Computed values

compound  space group  method  result
trigonal RaFeIO6  P312, No. 149  r²SCAN  electron DOS effective mass 2.3 mₑ; effective conduction band density of states (300 K) 8.7e+19 cm⁻³; energy of the next same-spin conduction band above the lowest conduction band 0.39 eV; effective mass of holes 12 mₑ; valence band DOS mass 14 mₑ; Nv at 300 K 1.3e+21 cm⁻³
orthorhombic Rb3Cd2Br3Cl4  Immm, No. 71  r2SCAN+rVV10  electron DOS effective mass 0.54 mₑ; effective conduction band density of states (300 K) 1e+19 cm⁻³; spacing of the two lowest CBs 1.33 eV; effective mass of holes 2.0 mₑ; valence band DOS mass 7.3 mₑ; Nv at 300 K 4.9e+20 cm⁻³
triclinic (C4H4N2)(C4H4O4)  P-1, No. 2  r2SCAN+rVV10  electron DOS effective mass 3.3 mₑ; effective conduction band density of states (300 K) 1.5e+20 cm⁻³; spacing of the two lowest CBs 0.26 eV; effective mass of holes 7.9 mₑ; valence band DOS mass 13 mₑ; Nv at 300 K 1.1e+21 cm⁻³
trigonal Sr3As2 (tristrontium diarsenide)  P-3m1, No. 164  r2SCAN+rVV10  electron DOS effective mass 0.77 mₑ; effective conduction band density of states (300 K) 1.7e+19 cm⁻³; spacing of the two lowest CBs 1.40 eV; effective mass of holes 0.46 mₑ; valence band DOS mass 0.76 mₑ; Nv at 300 K 1.7e+19 cm⁻³
Li4Y3PuSe8  R-3m  r²SCAN  electron DOS effective mass 8.4 mₑ; effective conduction band density of states (300 K) 6.1e+20 cm⁻³; energy of the next same-spin conduction band above the lowest conduction band 0.05 eV; effective mass of holes 7.7 mₑ; valence band DOS mass 4.9 mₑ; Nv at 300 K 2.8e+20 cm⁻³
trigonal ordered K0.5Li0.5FeBr4  P-3, No. 147  r2SCAN+U+rVV10  electron DOS effective mass 15 mₑ; effective conduction band density of states (300 K) 1.5e+21 cm⁻³; energy of the next same-spin conduction band above the lowest conduction band 0.00 eV; effective mass of holes 4.2 mₑ; valence band DOS mass 5.8 mₑ; Nv at 300 K 3.5e+20 cm⁻³
hexagonal K2MnH9  P-62m, No. 189  r²SCAN  electron DOS effective mass 7.4 mₑ; effective conduction band density of states (300 K) 5.1e+20 cm⁻³; spacing of the two lowest CBs 0.00 eV; effective mass of holes 6.3 mₑ; valence band DOS mass 5.7 mₑ; Nv at 300 K 3.4e+20 cm⁻³
C13H14FIN2  P-1  r2SCAN+rVV10  electron DOS effective mass 8.9 mₑ; effective conduction band density of states (300 K) 6.7e+20 cm⁻³; spacing of the two lowest CBs 0.06 eV; effective mass of holes 28 mₑ; valence band DOS mass 13 mₑ; Nv at 300 K 1.2e+21 cm⁻³
orthorhombic ErYMgS4  Imma, No. 74  r²SCAN  electron DOS effective mass 0.46 mₑ; effective conduction band density of states (300 K) 7.8e+18 cm⁻³; spacing of the two lowest CBs 0.41 eV; effective mass of holes 1.3 mₑ; valence band DOS mass 2.3 mₑ; Nv at 300 K 9e+19 cm⁻³
rhombohedral Fr2GeTe3O12  R-3m, No. 166  r²SCAN  electron DOS effective mass 0.26 mₑ; effective conduction band density of states (300 K) 3.3e+18 cm⁻³; spacing of the two lowest CBs 4.43 eV; effective mass of holes 2.9 mₑ; valence band DOS mass 7.4 mₑ; Nv at 300 K 5.1e+20 cm⁻³
monoclinic C7H5FO2 (fluorobenzoic acid)  P21/c, No. 14  r2SCAN+rVV10  electron DOS effective mass 4.7 mₑ; effective conduction band density of states (300 K) 2.5e+20 cm⁻³; spacing of the two lowest CBs 0.00 eV; effective mass of holes 2.8 mₑ; valence band DOS mass 6.4 mₑ; Nv at 300 K 4.1e+20 cm⁻³
orthorhombic Ag2GeO3 (silver metagermanate)  P212121, No. 19  r²SCAN  electron DOS effective mass 0.57 mₑ; effective conduction band density of states (300 K) 1.1e+19 cm⁻³; spacing of the two lowest CBs 1.77 eV; effective mass of holes 1.7 mₑ; valence band DOS mass 2.5 mₑ; Nv at 300 K 9.8e+19 cm⁻³